MACE-MPA-0 (machine-learned potential) predicts that an aluminum atom occupying a boron lattice site in hexagonal vanadium diboride (1/16 substitution) has a ΔE_sub of 3.58 eV.
DFT (r2SCAN) predicts that a molybdenum atom occupying a ruthenium lattice site in WC-type ruthenium monoboride (1/18 substitution) has a ΔE_sub of 0.83 eV.
hybrid DFT (HSE06) predicts that Li substituting for V (12-fold site) in V5Se4 in I4/m (1 in 15) has a ΔE_sub of 1.26 eV.
PET-MAD-S 1.6 (machine-learned potential) predicts that a hafnium atom occupying a titanium lattice site (site 1 of 2) in NbTi₃O₈ in C2/m (1/12 substitution) has a ΔE_sub of -1.03 eV.
DFT (r2SCAN) gives a scandium atom occupying a tungsten lattice site (site 2 of 2) in TiW₂NbO₈ in Pmm2 (1/4 substitution) a ΔE_sub of -6.66 eV.
DFT (r2SCAN) predicts that an aluminum atom occupying a zinc lattice site (site 4 of 7) in CdZn₇S₈ in Pm (1/14 substitution) has a ΔE_sub of 1.29 eV.
TM gives a cadmium atom occupying a magnesium lattice site in MgLaPt in P4/nmm (1/8 substitution) (remark: doubtful: it includes the strain energy of another functional's geometry) a ΔE_sub of 0.00 eV.
PET-OMat-S (machine-learned potential) predicts that Ag substituting for Ir (site 2 of 2) in V3MnIr4 in Cmmm (1 in 16) has a ΔE_sub of 2.01 eV.